Q: What does r2SCAN+SOC give for positive charge carriers (holes) in monoclinic GeSi2As3 (#12) (remark: The undoped crystal's own electrons and holes change the coefficient by 10 μV/K or more up to 10¹⁸ per cm³ at 900 K, and the second set's often at heavier doping and lower temperature too. Those values hang on the gap, and on giving electrons and holes the same relaxation time. r2SCAN usually makes a gap too narrow. HSE06 gives these bands a gap of 1.24 eV)?
A: The absolute Seebeck coefficient S(T = 600 K) at doping level N = 1e+18 cm⁻³ is 590 μV K⁻¹, the absolute Seebeck coefficient S(T = 600 K) at doping level N = 1e+19 cm⁻³ is 392 μV K⁻¹, the absolute Seebeck coefficient S(T = 600 K) at doping level N = 1e+20 cm⁻³ is 195 μV K⁻¹ and the absolute Seebeck coefficient S(T = 600 K) at doping level N = 1e+21 cm⁻³ is 37 μV K⁻¹.